Computed values

HZO (No. 109), at 300 K
functional: r2SCAN
lattice thermal conductivity: 15 W/(m K)
isotopically pure lattice thermal conductivity: 15 W/(m K)
lattice thermal conductivity in 100 nm grains: 9.3 W/(m K)
lattice thermal diffusivity: 6.0 mm²/s
isochoric heat capacity: 2.52 MJ/(m³ K)
heat capacity weighted anharmonic linewidth percent of frequency: 1.7

CuGa₅S₈ (No. 111), at 600 K
functional: r2SCAN
lattice thermal conductivity: 4.3 W/(m K)
isotopically pure lattice thermal conductivity: 4.4 W/(m K)
lattice thermal conductivity in 100 nm grains: 2.6 W/(m K)
lattice thermal diffusivity: 2.2 mm²/s
isochoric heat capacity: 1.95 MJ/(m³ K)
heat capacity weighted anharmonic linewidth percent of frequency: 2.5

As₄CdSi₂Zn (No. 82), at 600 K
functional: r2SCAN
lattice thermal conductivity (a): 5.1 W/(m K)
lattice thermal conductivity (b): 5.1 W/(m K)
lattice thermal conductivity (c): 4.6 W/(m K)

MgSnP2 (I-42d), at 300 K
functional: r2SCAN
lattice thermal conductivity: 19 W/(m K)
isotopically pure lattice thermal conductivity: 21 W/(m K)
lattice thermal conductivity in 100 nm grains: 6.8 W/(m K)
lattice thermal diffusivity: 13 mm²/s
isochoric heat capacity: 1.47 MJ/(m³ K)
heat capacity weighted anharmonic linewidth percent of frequency: 0.72

Ba7Ti2Nb4O21 (R-3m), at 300 K
functional: r2SCAN
lattice thermal conductivity (a): 3.4 W/(m K)
lattice thermal conductivity (b): 3.4 W/(m K)
lattice thermal conductivity (c): 2.9 W/(m K)

MnV3S8 (P63mc), at 300 K
functional: r2SCAN
lattice thermal conductivity (a): 3.9 W/(m K)
lattice thermal conductivity (b): 3.9 W/(m K)
lattice thermal conductivity (c): 4.1 W/(m K)

CsMnS₃ (No. 2), at 300 K
functional: r²SCAN+rVV10
remark: metallic, and in good metals electrons carry most of the heat; the lattice part leaves out scattering by electrons, so may be too high
lattice thermal conductivity: 0.74 W/(m K)
isotopically pure lattice thermal conductivity: 0.74 W/(m K)
lattice thermal conductivity in 100 nm grains: 0.65 W/(m K)
lattice thermal diffusivity: 0.53 mm²/s
isochoric heat capacity: 1.40 MJ/(m³ K)
heat capacity weighted anharmonic linewidth percent of frequency: 5.5

AsCuO₆Rh (No. 163), at 600 K
functional: r2SCAN
lattice thermal conductivity (a): 4.5 W/(m K)
lattice thermal conductivity (b): 4.5 W/(m K)
lattice thermal conductivity (c): 2.8 W/(m K)

HgCd2S3 (Cmc21), at 300 K
functional: r²SCAN+rVV10
lattice thermal conductivity: 1.3 W/(m K)
isotopically pure lattice thermal conductivity: 1.3 W/(m K)
lattice thermal conductivity in 100 nm grains: 0.99 W/(m K)
lattice thermal diffusivity: 0.87 mm²/s
isochoric heat capacity: 1.53 MJ/(m³ K)
heat capacity weighted anharmonic linewidth percent of frequency: 3.0

Sr2CaMgSe4 (P2/m), at 600 K
functional: r²SCAN+rVV10
lattice thermal conductivity: 1.5 W/(m K)
isotopically pure lattice thermal conductivity: 1.5 W/(m K)
lattice thermal conductivity in 100 nm grains: 1.2 W/(m K)
lattice thermal diffusivity: 0.97 mm²/s
isochoric heat capacity: 1.54 MJ/(m³ K)
heat capacity weighted anharmonic linewidth percent of frequency: 7.7

Co₂MgO₈V₂ (No. 12), at 300 K
functional: r²SCAN+U
lattice thermal conductivity: 7.2 W/(m K)
isotopically pure lattice thermal conductivity: 7.2 W/(m K)
lattice thermal conductivity in 100 nm grains: 4.9 W/(m K)
lattice thermal diffusivity: 2.6 mm²/s
isochoric heat capacity: 2.78 MJ/(m³ K)
heat capacity weighted anharmonic linewidth percent of frequency: 1.9

BiO₈Pt₃ (No. 186), at 300 K
functional: r2SCAN
remark: metallic, and in good metals electrons carry most of the heat; the lattice part leaves out scattering by electrons, so may be too high
lattice thermal conductivity: 15 W/(m K)
isotopically pure lattice thermal conductivity: 15 W/(m K)
lattice thermal conductivity in 100 nm grains: 7.5 W/(m K)
lattice thermal diffusivity: 6.5 mm²/s
isochoric heat capacity: 2.27 MJ/(m³ K)
heat capacity weighted anharmonic linewidth percent of frequency: 0.82